1. SnZrSr₂O₆ (space group I4/m): r²SCAN formation energy -3.09 eV/atom
2. BiScSn₂Sb₂Te₈, atomically thin sheet: GGA-PBE (remark: doubtful: it includes the strain energy of another functional's geometry) formation energy -0.36 eV/atom